DFT results

When IrRhNiV (Pmmm) is calculated with r2SCAN, the average QTAIM charge of V is 1.31 e, the average QTAIM charge of Ni is 0.00 e, the average QTAIM charge of Rh is -0.47 e and the average QTAIM charge of Ir is -0.84 e.